Simulation summary

PBEsol run on TiCoB3 (Cmcm, no. 63) finished: energy of formation = -0.84 eV/atom
MACE-MPA-0 (machine-learned potential) run on YLuBiO2 (Cmmm, no. 65), 1 + 1 superlattice finished: energy of formation = -2.77 eV/atom